Q: What does r2SCAN+rVV10 give for Si2Cl6 adsorbed on Ru(0001), with a full layer of H in fcc hollows (coverage 0.99 per nm², intact)?
A: The nearest nonbonded approach of adsorbate Cl to surface Ru is 3.86 Å, the largest change in Si-Si bond length on adsorption is 0.032 Å and the largest change in Si–Cl bond distance upon adsorption is 0.003 Å.